First-principles data

Within transition-state theory on r2SCAN+rVV10, the reaction C6H9* + H2 → BuCCH + H* at a full inhibitor layer of 1-hexyne (bound by BuCCH → C6H9* + ½ H2; 6.3 per nm²) on clean ruthenium (0001) surface (in-plane cell area 1.57 nm², pressure of the gas 10 Pa) (remark: this method missed its lab check on layers' densities and losses) is found to have an E$_A$ (Arrhenius) for volatile product desorption at 250 °C of 1.81 eV, a log₁₀ of the Arrhenius prefactor for desorption of the gaseous reaction product, in s⁻¹, at 250 °C of 20.9 and a log10 k in s⁻¹ for the product desorption step at 250 °C of 3.5.
The reaction Mo(cht)(CO)2* + H2 → Mo(cht)(CO)2(H2) (which leaves the surface) on a-HfO$_2$ (6.7 OH nm⁻²) bearing Mo(cht)(CO)$_2$* from Mo(cht)(CO)$_3$ → Mo(cht)(CO)$_2$* + CO (simulation cell cross-section 1.19 nm²) was studied in optB88-vdW//r2SCAN+rVV10 (remark: not checked against measurements; one patch of a glass that a learned potential made; the precursor's own reaction is doubtful; the reference surface relaxed to a lower form; the surface rearranged as it relaxed), where its ΔE, separated reactants → adsorbed products equals 0.10 eV, its reaction energy to the fully separated products, referenced to the separated reactants equals 1.23 eV and its energy of desorption of the volatile product equals 1.13 eV.